Sr3MgNb2O9 [P-3m1]
functional: DFT (r2SCAN)
remark: has imaginary modes; without LO-TO splitting
highest-frequency Γ mode without LO–TO splitting: 854 cm⁻¹

BaSn(OH)6 [P2_1/c]
functional: DFT (r2SCAN)
remark: without LO-TO splitting
highest-frequency Γ mode without LO–TO splitting: 3783 cm⁻¹

SrAgAs [P-62m]
functional: DFT (r2SCAN)
remark: without LO-TO splitting
highest-frequency Γ mode without LO–TO splitting: 168 cm⁻¹

NiSbSe [P2_13]
functional: DFT (r2SCAN)
remark: without LO-TO splitting
highest-frequency Γ mode without LO–TO splitting: 218 cm⁻¹